Calculated properties

According to r2SCAN+rVV10, TaCl5 adsorbed on Mo(110)-(2×1)-O with 0.5 ML O in threefold hollows (coverage 0.89 per nm², reacted: split into TaCl4 (on Mo and O) and Cl (on Mo), 1 Ta-Cl bond opened) (remark: not checked against measurements; other products may be lower) has an energy change on reactive adsorption of the gas-phase molecule (negative if exothermic) of -3.44 eV.
At the r2SCAN level, polar orthorhombic (Pca21) Hf0.5Zr0.5O2 with Sn on 12.5% of the cation sites (stress-free, one quasi-random Hf14Zr14Sn4O64 cell) shows a mean static dielectric constant at fixed strain of 23.8, a static dielectric constant for E ∥ a (long axis), clamped cell of 19.3, a constant-strain static dielectric constant, b-axis component of 25.2 and an ε_33^S (static, polar axis c) of 27.0.
According to r2SCAN, an extra Sb atom in hydrogenated amorphous silicon nitride (SiN:H) with 20% H (charge 0, mean over cells' lowest sites) (remark: not checked against measurements; the glass is a bond-switching model) has a solution energy referenced to bulk Sb of 1.82 eV and a solution energy relative to a free Sb atom of -0.72 eV.
At the CCSD(T)//ωB97X-D3(BJ) level, the dissociation of RuOCl3 into RuOCl2 and Cl in the gas phase (remark: not checked against measurements; some of this molecule's thresholds have a large triples correction; a ground state's spin is unsure; spin-contaminated) shows a bond dissociation energy D_0 of 2.22 eV.
At the optB88-vdW//rev-vdW-DF2 level, the reaction CH3NC* → CH2NC* + H* on Ni(111) (remark: not checked against measurements) shows a reaction energy at infinite separation of the adsorbed species of 0.44 eV.
According to transition-state theory on PBE0-D3(BJ), the gas-phase reaction Ta(NEtMe)5 → Ta(NHMe)(NEtMe)4 + C2H4 (remark: not checked against measurements) has a log10 of the HPL rate constant k∞ in s⁻¹ at 200 °C of -15.8, a log10 of the HPL rate constant k∞ in s⁻¹ at 300 °C of -10.7 and a log10 of the HPL rate constant k∞ in s⁻¹ at 400 °C of -7.1.
According to HSE06, a-SiO2/a-InGaZnO4 interface with a nearby oxygen vacancy (1.6 Å into the amorphous SiO2 from interface 1, total charge 0, reaction: the O vacancy + H2 → 2 H on its cations) (remark: one path at one site in one model; the bonds that change differ from those named; may include a change elsewhere in the stack; not checked against measurements) has an E_a (forward) of 1.84 eV, a reverse activation energy of 2.20 eV and an energy of the final state relative to the initial state of -0.36 eV.
At the rev-vdW-DF2 level, MoO2Cl(ads) on β-Mo2N(001) (Mo/N-term.) (remark: this method missed its lab check on binding energies) shows a harmonic ΔG_ads at 200 °C, 10 Pa of -3.89 eV, a harmonic ΔG_ads at 300 °C, 10 Pa of -3.58 eV and a harmonic ΔG_ads at 400 °C, 10 Pa of -3.28 eV.
At the detailed balance with unit sticking on rev-vdW-DF2 level, Al(CH3)2Cp adsorbed on Al-terminated θ-CuAl2(001) (remark: this method missed its lab check on binding energies) shows a log10 of the thermal desorption rate constant k_des in s⁻¹ at 200 °C of 9.2, a log10 of the thermal desorption rate constant k_des in s⁻¹ at 300 °C of 11.0 and a log10 of the thermal desorption rate constant k_des in s⁻¹ at 400 °C of 12.3.
At the r2SCAN+rVV10 level, the ligand transfer F* + Hacac → acac* + HF, which hands acac to a top Al atom (originally bonded to 4 F and 2 O) on amorphous AlOF (1.39 nm² cell) (remark: not checked against measurements; includes a rearrangement after desorption; one site of one small amorphous model; other bonds change too; the product has a lower form; the starting site has a lower form) shows an energy change on desorption of the gaseous product of -0.33 eV.
According to ωB97M-V/SMD//B3LYP-D4, the aqueous cleavage of the Si-O bond of Si(OH)3-OAl(OH)3⁻ (a cluster model of a silicate of Al) by water (helped by H3PO4) (3 further explicit waters, etchant at 1 mol/L, associative path) (remark: this method missed its lab check; includes the metal's uptake of water; the metal may hold too few waters; forms with a further bridge, which can be much lower, were left out) has an electronic energy of the pre-reaction complex with respect to the separated reactants of -86.7 kJ mol⁻¹, an electronic energy ΔE of the first TS (formation of the silicon-oxygen bond) with the isolated reactants as zero of -12.3 kJ mol⁻¹, an electronic energy change from the separated reactants to the first intermediate (adduct) of -28.8 kJ mol⁻¹, an electronic energy change from the isolated reactants to transition state 2 (hydrogen transfer) of -24.2 kJ mol⁻¹, an electronic energy ΔE of intermediate 2 (adduct) referenced to the free reactants of -43.8 kJ mol⁻¹ and a ΔE(TS3, Si–O cleavage) relative to isolated reactants of -33.7 kJ mol⁻¹.
According to RPBE//r2SCAN+rVV10, the removal of one surface atom as Cu(g) on F-adsorbed Cu(110) (θ = 5.6 F/nm², initially adsorbate-free surface) (0.72 nm² cell) (remark: not checked against measurements; an upper bound) has a ΔE_rem (minimum over sites found, any ligands supplied by the surface) of 3.43 eV.
At the ωB97M-V//ωB97X-D3(BJ) level, the gas-phase electron-impact dissociative ionization e + BOF → BF⁺ + O + 2e (remark: not checked against measurements) shows a 0 K thermochemical limit for the reaction of 18.44 eV.
At the scalar-relativistic r2SCAN level, an isolated neutral Sn–Tl atom pair (lowest electronic state found, head-on collision, by centre-of-mass energy) (remark: not checked against measurements) shows a r_min at 300 eV of 1.033 Å, a r_min at 1000 eV of 0.773 Å and a r_min at 3000 eV of 0.568 Å.
At the PBEsol on rescaled r2SCAN geometries level, a substrate-free layer, 1.78 nm thick, parallel to the (111) plane of iridium (Ir) (Fm-3m, cubic) (8 atomic layers, with 7.8 N atoms/nm² adsorbed in an ordered layer on the top face, 300 K, current along [10-1]) (remark: not checked against measurements) shows a ballistic conductance per unit width for a Fermi level shift of -0.2 eV of 34.0 G₀/nm, a ballistic conductance per unit width for a Fermi level shift of -0.1 eV of 34.4 G₀/nm, a ballistic conductance per unit width for a Fermi level shift of +0.1 eV of 33.5 G₀/nm and a ballistic conductance per unit width for a Fermi level shift of +0.2 eV of 33.5 G₀/nm.
At the LAK on r2SCAN geometries level, an In atom (bonded to 5 O at 2.06 to 2.36 Å) in amorphous phase of In-Ga-Zn-O with 10:1:1 cation stoichiometry (defect-free, quenched sample 3) (remark: such values missed their lab check, which had only other elements; a learned potential made the glass; the sign means little, as η is near 1) shows a ¹¹⁵In quadrupole coupling C_Q (eQV_zz/h) of 230 MHz.
At the r2SCAN ΔSCF on r2SCAN+rVV10 geometries level, an S atom (bonded to 4 F, and to 2 Si of the surface) of intact adsorbed SF4 on p(2×2) asymmetric-dimer reconstruction of clean Si(100) (coverage 0.85 per nm²) (remark: not checked against measurements; at best metastable, as a reacted form is lower) shows an initial-state contribution to the sulfur 2p3/2 chemical shift from sulfur with 4 bonded fluorine neighbours in SF4 vapour of -1.13 eV.
At the RPBE//rev-vdW-DF2 level, the reaction SiH4* + F* → SiH3* + HF* on Si-terminated TaSi2(10-12) (remark: the surface itself rearranges; the barrier may be far too high, as the path may not begin at the reactant's lowest pose) shows an E_TS − E_IS, with the reactants adsorbed separately as the initial state of 1.81 eV.
According to ωB97M-V//ωB97X-D3(BJ), the Cl⁻ + InHF⁺ ion-pair channel of gas-phase InHFCl under electron impact (remark: not checked against measurements) has a 0 K thermochemical limit for the reaction of 8.01 eV.
At the DD-PBE0 + transition-state theory with r2SCAN prefactors level, interstitial H in amorphous In-Ga-Zn oxide (In:Ga:Zn = 3:1:2) (mean over samples) (remark: a learned potential made the glass; the activation energy is too high, to judge by measurements) shows a log10 of the defect diffusion coefficient in cm²/s for charge state +1 at 100 °C of -18.0, a log10 of the defect diffusion coefficient in cm²/s for charge state +1 at 200 °C of -14.5, a log10 of the defect diffusion coefficient in cm²/s for charge state +1 at 300 °C of -12.2 and a log10 of the defect diffusion coefficient in cm²/s for charge state +1 at 400 °C of -10.7.
At the ωB97X-D3(BJ) level, gaseous PCl2(OiPr)⁺ (doublet, cation of: dichloro(isopropoxy)phosphine) shows a q_Hirshfeld(P) of 0.49 e, a lowest Hirshfeld (stockholder) charge at any one chlorine centre of 0.12 e, a max. Hirshfeld charge on one Cl atom of 0.15 e, a Hirshfeld partial charge of the isopropoxo ligand of 0.24 e, an integrated spin density on the P atom (Hirshfeld partitioning) of 0.54 and a lowest spin population on an individual chlorine atom from Hirshfeld analysis of 0.14.
According to r2SCAN+rVV10, the etch step *PH + HI(g) → I (on 1 P) + *PH-H (HI splitting its H-I bond) on InP(100)-(2×2), ending in P dimers with one H each (1.39 nm² cell) (remark: not checked against measurements) has an adsorption energy E_ads prior to reaction, with negative values for exothermic adsorption of -0.35 eV and an E(product) − E(separated reactants) of 0.54 eV.
According to r2SCAN with semicore states, an In atom (bonded to 6 O at 2.11 to 2.53 Å) in non-crystalline In2O3 (defect-free, quenched sample 4) (remark: such values missed their lab check, which had only other elements; a learned potential made the glass) has a ¹¹⁵In quadrupole coupling C_Q (eQV_zz/h) of 276 MHz.
At the rev-vdW-DF2 level, CH3I/t-MoSi2(112) (Si-terminated) (remark: this method missed its lab check) shows an adsorption energy (negative values indicate binding) of -0.53 eV and a ΔE_form with CH4, HI and H2 gases as the energy reference of 0.13 eV.